transition-state theory on r2SCAN+rVV10 (no better than guessing on published processes) run on OH-terminated Cu₂O(100) (5.6 bridging groups per nm², a model for native Cu oxide) relative to OH-terminated amorphous SiO₂ (4.1 groups per nm²), initial uptake of tricarbonyl(trimethylenemethane)ruthenium after the inhibitor ethanol (100 Pa; a layer with a one-molecule gap in each cell wherever it stays), precursor at 10 Pa (remark: this method missed its lab check on sticking probabilities; first steps on ideal surfaces, not a film's selectivity; one patch of a glass that a learned potential made; the limits are for a further step that takes 1 s or no time; the reference surface relaxed to a lower form; the slab has a lower form; this approach missed its lab check on selectivity; uptake on oxidised Cu may be too low) finished: lower bound on log10 of the oxidized Cu:SiO₂ uptake-rate ratio at 150 °C = -18.2, lower bound on log10 of the oxidized Cu:SiO₂ uptake-rate ratio at 250 °C = -14.7, lower bound on log10 of the oxidized Cu:SiO₂ uptake-rate ratio at 350 °C = -12.2, upper estimate of the log10 relative uptake rate, surface-oxidized Cu versus SiO₂, at 150 °C = -12.7, upper estimate of the log10 relative uptake rate, surface-oxidized Cu versus SiO₂, at 250 °C = -8.6, upper estimate of the log10 relative uptake rate, surface-oxidized Cu versus SiO₂, at 350 °C = -5.0